Computed values

Al(CH3CH(CH2)CH3)(Me-amd) adsorbed on Al/Cu-terminated θ-CuAl2(101), Me-amd: N,N'-dimethylacetamidinate / rev-vdW-DF2 / shortest bond from adsorbate Al to surface Cu: 2.37 Å / shortest bond from adsorbate Al to surface Al: 2.91 Å / shortest bond from adsorbate N to surface Al: 2.08 Å / longest Al-C bond length within the adsorbate: 2.46 Å / longest C-C bond length within the adsorbate: 1.54 Å / longest Al-N bond length within the adsorbate: 2.07 Å